Calculated properties

r2SCAN+rVV10 predicts that initially bare amorphous InGaZnO4, after replacing 1.7 O per nm² by 2 Br each (1.16 nm² cell) (remark: from a provisional projection; one patch of a glass that a learned potential made) has a mean ICOHP in the starting surface of the zinc–oxygen back bonds that remain intact, surface Zn subsequently bonded to 1 added Br of -1.87 eV and a back-bond strength as mean ICOHP after modification, intact Zn–O bonds of surface Zn bonded to 1 added Br of -1.81 eV.
r2SCAN+rVV10 predicts that a rearranged form of bare monoclinic HfO2(001), after adsorbing 2.8 HBr per nm² (1.05 nm² cell) (remark: from a provisional projection) has a mean ICOHP in the starting surface of the hafnium–oxygen back bonds that remain intact, surface Hf subsequently bonded to 1 added Br of -5.34 eV and a back-bond strength as mean ICOHP after modification, intact Hf–O bonds of surface Hf bonded to 1 added Br of -4.83 eV.
r2SCAN+rVV10 gives initially bare anatase TiO2(101), after adsorbing 2.6 HF per nm² (1.16 nm² cell) (remark: from a provisional projection) a mean ICOHP in the starting surface of the titanium–oxygen back bonds that remain intact, surface Ti subsequently bonded to 1 added F of -4.78 eV and a back-bond strength as mean ICOHP after modification, intact Ti–O bonds of surface Ti bonded to 1 added F of -3.89 eV.
r2SCAN+rVV10 gives a MgO(100) slab with 2.8 HF per nm² adsorbed on its originally bare surface (1.41 nm^2 surface supercell) (remark: a rebuilt layer, which a real surface needn't reach; from a provisional projection) a mean Mg–O back-bond ICOHP on the unmodified surface (bonds that stay intact, surface Mg later lifted and bonded to 4 added F) of -1.41 eV and an average ICOHP of the intact Mg–O back bonds after modification for a lifted surface Mg atom bonded to 4 added F of -1.65 eV.
r2SCAN+rVV10 gives Al2O3 (amorphous, initially bare) after HCl adsorption to a surface coverage of 9.9 per square nanometer (1.11 nm^2 surface supercell) (remark: a rebuilt layer, which a real surface needn't reach; from a provisional projection; one patch of a glass that a learned potential made) a mean ICOHP in the starting surface of the aluminum–oxygen back bonds that remain intact, surface Al subsequently bonded to 1 added Cl of -6.47 eV and a back-bond strength as mean ICOHP after modification, intact Al–O bonds of surface Al bonded to 1 added Cl of -6.26 eV.
r2SCAN+rVV10 gives TiN(111), with a full layer of O in the places of the next N, after adsorbing 3.2 Cl per nm² (0.93 nm^2 surface supercell) (remark: a rebuilt layer, which a real surface needn't reach; from a provisional projection) a mean Ti–O back-bond ICOHP on the unmodified surface (bonds that stay intact, surface Ti later lifted and bonded to 1 added Cl) of -4.21 eV and an average ICOHP of the intact Ti–O back bonds after modification for a lifted surface Ti atom bonded to 1 added Cl of -5.74 eV.
r2SCAN+rVV10 gives fluorinated rutile SnO2(110) (4.7 terminal F/nm², 4.7 bridging F/nm²) after replacement of 1.6 O/nm² with 2 F each (1.29 nm^2 surface supercell) (remark: a rebuilt layer, which a real surface needn't reach; from a provisional projection; sensitive to the slab's thickness) a mean ICOHP in the starting surface of the tin–oxygen back bonds that remain intact, surface Sn subsequently bonded to 1 added F of -4.52 eV and a back-bond strength as mean ICOHP after modification, intact Sn–O bonds of surface Sn bonded to 1 added F of -4.68 eV.
r2SCAN+rVV10 gives a rearranged form of bare β-Ga2O3(010), after replacing 10.2 O per nm² by S (1.37 nm^2 surface supercell) (remark: a rebuilt layer, which a real surface needn't reach; from a provisional projection) a mean ICOHP in the starting surface of the gallium–oxygen back bonds that remain intact, surface Ga subsequently bonded to 1 added S of -5.05 eV and a back-bond strength as mean ICOHP after modification, intact Ga–O bonds of surface Ga bonded to 1 added S of -5.07 eV.